compound & system & functional & remark & thermodynamic threshold (T = 0 K) [eV] \\
\hline
the gas-phase dissociative ionization e⁻ + Ni(CO)3(thf) → Ni(CO)2(thf)⁺ + CO + 2 e⁻ & thf: tetrahydrofuran & r2SCAN-D4//ωB97X-D3(BJ) & not checked against measurements; the double hybrid and the other functionals disagree & 8.35 \\
ionizing electron–Rh(CO)(NO) collision producing Rh(NO) + CO⁺ + 2e in the gas phase & - & r2SCAN-D4//ωB97X-D3(BJ) & not checked against measurements & 16.20 \\
gas-phase dissociative ionization e⁻ + Te(tBu) → Te + tBu⁺ + 2 e⁻ & - & B2GP-PLYP-D3(BJ)//ωB97X-D3(BJ) & not checked against measurements & 8.70 \\
gas-phase dissociative ionization e⁻ + TiF(NMe2) → Ti(NMe2)⁺ + F + 2 e⁻ & - & B2GP-PLYP-D3(BJ)//ωB97X-D3(BJ) & not checked against measurements; an electronic state is unsure & 12.45 \\
gas-phase dissociative electron attachment e⁻ + Cu(dmap)2 → Cu(dmap)⁻ + dmap & dmap: 1-dimethylamino-2-propoxo & r2SCAN-D4//ωB97X-D3(BJ) & not checked against measurements & 3.15 \\
the gas-phase ion-pair formation e⁻ + CFClBrI → CFBrI⁺ + Cl⁻ + e⁻ & - & B2GP-PLYP-D3(BJ)//ωB97X-D3(BJ) & not checked against measurements & 7.33 \\
gas-phase dissociative electron attachment e⁻ + InCl(OEt) → In(OEt) + Cl⁻ & - & r2SCAN-D4//ωB97X-D3(BJ) & not checked against measurements & -1.31 \\
gas-phase dissociative electron attachment e⁻ + nPrCHO → CH3CH2CHCHO⁻ + H & parent molecule: butanal & r2SCAN-D4//ωB97X-D3(BJ) & not checked against measurements & 2.02 \\
gas-phase dissociative ionization e⁻ + Ir(iPr-amd)(CO)2 → Ir(iPr-amd)(CO) + CO⁺ + 2 e⁻ & iPr-amd: N,N'-diisopropylacetamidinato & r2SCAN-D4//ωB97X-D3(BJ) & not checked against measurements & 16.97 \\
the gas-phase dissociative ionization e⁻ + CoH2Cl → CoH2 + Cl⁺ + 2 e⁻ & - & ωB97M-V//ωB97X-D3(BJ) & not checked against measurements; a ground state's spin is unsure; a species has a lower, rearranged form & 15.26 \\
IrOBr$_{2}$ + Br⁻ channel of DEA to gaseous IrOBr$_{3}$ & - & r2SCAN-D4//ωB97X-D3(BJ) & not checked against measurements & -1.38 \\
gas-phase dissociative ionization e⁻ + WCp(CO)(NO) → WCp(CO) + NO⁺ + 2 e⁻ & - & PBE0-D3(BJ)//ωB97X-D3(BJ) & not checked against measurements; a ground state's spin is unsure & 13.51 \\
the gas-phase dissociative ionization e⁻ + AlCl(PH3) → AlCl + PH3⁺ + 2 e⁻ & - & ωB97M-V//ωB97X-D3(BJ) & not checked against measurements & 9.93 \\
the gas-phase dissociative ionization e⁻ + In(vinyl) → In + C2H3⁺ + 2 e⁻ & - & PBE0-D3(BJ)//ωB97X-D3(BJ) & not checked against measurements & 11.19 \\
the gas-phase dissociative ionization e⁻ + Ru(CO)3(N2) → Ru(CO)2(N2) + CO⁺ + 2 e⁻ & - & ωB97M-V//ωB97X-D3(BJ) & not checked against measurements & 15.77 \\
gas-phase dissociative ionization e⁻ + WCl5(SMe2) → WCl4(SMe2) + Cl⁺ + 2 e⁻ & - & r2SCAN-D4//ωB97X-D3(BJ) & not checked against measurements & 15.86 \\
the gas-phase dissociative ionization e⁻ + HfF(NMe2)2 → Hf(NMe2)2 + F⁺ + 2 e⁻ & - & ωB97M-V//ωB97X-D3(BJ) & not checked against measurements & 24.08 \\
gas-phase dissociative electron attachment e⁻ + PhCF3 → C7H5F2 (SMILES F[C](F)c1ccccc1) + F⁻ & parent molecule: trifluoromethylbenzene & ωB97M-V//ωB97X-D3(BJ) & not checked against measurements & 1.76 \\
gas-phase electron-impact dissociative ionization FeF + e⁻ → F⁺ + Fe + 2e⁻ & - & PBE0-D3(BJ)//ωB97X-D3(BJ) & not checked against measurements; a ground state's spin is unsure & 22.19 \\
e + Co(CO)$_{3}$ → CO + Co(CO)$_{2}$+ + 2e (dissociative ionization, gas phase) & - & CCSD(T)//ωB97X-D3(BJ) & not checked against measurements; some of this molecule's thresholds have a large triples correction; spin-contaminated & 8.38 \\
FCO⁺ + H + 2e⁻ channel in electron ionization of gaseous HCOF & - & CCSD(T)//ωB97X-D3(BJ) & not checked against measurements & 13.61 \\
gas-phase dissociative ionization e⁻ + AlMe(nPr) → AlMe⁺ + nPr + 2 e⁻ & - & ωB97M-V//ωB97X-D3(BJ) & not checked against measurements & 9.27 \\
gas-phase dissociative ionization e⁻ + MoO2(acac)2 → MoO(acac)2 + O⁺ + 2 e⁻ & acac: acetylacetonato & ωB97M-V//ωB97X-D3(BJ) & not checked against measurements; far from the other functionals & 18.77 \\
the gas-phase dissociative electron attachment e⁻ + SiH2(NMe2)2 → SiH2(NMe2) + NMe2⁻ & - & PBE0-D3(BJ)//ωB97X-D3(BJ) & not checked against measurements & 3.34 \\
the gas-phase dissociative ionization e⁻ + GeH2(vinyl) → GeH2 + C2H3⁺ + 2 e⁻ & - & ωB97M-V//ωB97X-D3(BJ) & not checked against measurements & 10.94 \\
ionizing collision of an electron with a free SnH$_{2}$F$_{2}$ molecule producing SnH$_{2}$F + F⁺ + 2e & - & CCSD(T)//ωB97X-D3(BJ) & not checked against measurements & 22.45 \\
gas-phase dissociative ionization e⁻ + InMe2(StBu) → InMe2 + StBu⁺ (rearranged) + 2 e⁻ & - & B2GP-PLYP-D3(BJ)//ωB97X-D3(BJ) & not checked against measurements & 9.58 \\
Mo(CO)4(N2)⁻ formation from gaseous Mo(CO)5(N2) by electron-induced dipolar dissociation with loss of CO⁺ & - & PBE0-D3(BJ)//ωB97X-D3(BJ) & not checked against measurements & 13.82 \\
the gas-phase dissociative ionization e⁻ + TaBr4 → TaBr3 + Br⁺ + 2 e⁻ & - & ωB97M-V//ωB97X-D3(BJ) & not checked against measurements; a ground state's spin is unsure & 15.43 \\
the gas-phase ion-pair formation e⁻ + TiF4(PMe3) → TiF4⁻ + PMe3⁺ + e⁻ & - & B2GP-PLYP-D3(BJ)//ωB97X-D3(BJ) & not checked against measurements & 6.80 \\
PH⁺ + F + 2e⁻ channel in electron ionization of gaseous PHF & - & ωB97M-V//ωB97X-D3(BJ) & not checked against measurements & 14.74 \\
dissociative electron ionisation of an isolated SnH(OH)3 molecule giving neutral Sn(OH)3, H⁺ and 2 outgoing electrons & - & CCSD(T)//ωB97X-D3(BJ) & not checked against measurements & 16.70 \\